Simulation summary

harmonic transition-state theory on RPBE//rev-vdW-DF2 predicts that the surface reaction WCl(ads) → W(ads) + Cl(ads) on tetragonal WSi₂(112) (Si-terminated, I precoverage 4.8 nm⁻²) (surface cell area 1.24 nm²) (remark: the surface itself rearranges; the layer rearranges into a higher form than its reference, and a lower one may exist; the saddle has no imaginary mode on a rigid slab) has a log10 of the backward rate constant in s⁻¹ (300 °C, per site at unit coverages) of 9.9.